According to PBEsol, Li2ZnSnSe4 [I-4] (+2% biaxial strain in the (001) plane, other dimensions held) has a mean electron mass of 0.23 electron masses.

According to TPSS, ZrTi3O8 [C222, No. 21] (biaxially strained by +3% in the (010) plane) has a calculated band gap of 2.23 eV.

At the PET-OMAD-S (machine-learned potential) level, chalcopyrite NaPN2 (biaxially strained by -0.8% in the (001) plane) shows an energy relative to the unstrained cell of 0.954 meV/atom and a mean in-plane stress, positive in tension of -1.757 GPa.

According to HSE06@PBE, a sheet of TlGaS2 (strained +2% along both in-plane axes) (remark: doubtful) has an ionization potential of 7.22 eV.

At the LDA level, Al3Ta3N8 [P-6] shows a mean electron mass of 0.82 electron masses.

At the optB88-vdW level, LaAu3SiAl [P2/m, No. 10] (-3% uniaxial deformation along [100]) shows a density of states within about 0.2 eV of the Fermi level of 0.385 states/eV per atom, an energy relative to the unstrained cell of 6.511 meV/atom and a uniaxial stress, positive in tension of -3.570 GPa.

At the PET-MAD-S 1.6 (machine-learned potential) level, GaAlAsSb [R3m, No. 160] shows a bulk modulus of 59 GPa.

According to PBEsol, CaMn4O8 [R-3m, No. 166] (biaxially strained by +0.5% in the (0001) plane) has a lattice constant a of 5.638 Å, a lattice constant c of 16.59 Å, a density of 4.229 g/cm³, a mean distance to the nearest neighbour of 1.948 Å, a shortest distance from O to its first shell of neighbours of 1.899 Å and a longest distance from O to its first shell of neighbours of 1.938 Å.